Simulation summary

A Ga atom (bonded to 3 N at 1.97 to 2.01 Å; 1.9 Å from the defect's centre; 5.9 Å into the Al0.25Ga0.75N from the interface at the Ga face (0001) of Al0.25Ga0.75N) at an N vacancy (charge 0; spin moment 1 μB; 6.1 Å into the Al0.25Ga0.75N from the interface at the N face (000-1) of Al0.25Ga0.75N) in a stack of Al2O3 on Al0.25Ga0.75N(0001) was studied in PBEsol ΔSCF on HSE06 geometries (remark: atoms' shifts narrowly missed their lab check; one small model of the interface; the glass has partly ordered), where its initial-state (IS) core-level shift ΔE_IS of Ga 2p, with the mean binding energy inside the defect-free Al0.25Ga0.75N taken as zero equals 0.10 eV and its screening contribution to the Ga 2p core-level shift, referenced to the average inside the Al0.25Ga0.75N without the defect equals -0.49 eV. Within r2SCAN ΔSCF, an As vacancy (V_As) in ZB GaAs (charge +3, atom: Ga with 3 As at 2.39 Å, 3.0 Å from the defect) (remark: such values missed their lab check, which had only other elements; one k-point can split like atoms by about 0.3 eV) is found to have an initial-state term of ΔE_B(Ga 2p) (defective minus perfect crystal) of 1.23 eV.